compound & space group & theory & calculated energy gap [eV] \\
\hline
TaAl2 & I41/amd & r2SCAN & 0.00 \\